{"formula": "ordered Ge1.5Si1.5N4", "sg": "Imm2, No. 44", "case": "In on the Ge site (4-fold site), on 1 of 6 sublattice sites", "xc": "PET-OMat-S+D3(BJ) (machine-learned potential)", "substitution energy [eV]": 2.69}
{"formula": "Nb3CN2", "sg": "P-6m2", "case": "P substituting for C, 1 in 4", "xc": "DFT-PBEsol", "substitution energy [eV]": 0.40}
{"formula": "Ti2Cu", "sg": "I4/mmm, No. 139", "case": "Hf on the Ti site, on 1 of 18 sublattice sites", "xc": "DFT-PBEsol", "substitution energy [eV]": 0.07}
{"formula": "ordered Mg0.8Zn0.2O", "sg": "R-3m, No. 166", "case": "Cu on the Zn site, on 1 of 4 sublattice sites", "xc": "DFT-PBE", "substitution energy [eV]": 2.07}